DFT results

Q: What does r2SCAN meta-GGA give for SrIrCuZn [R3m]?
A: The formation energy is -0.25 eV atom⁻¹.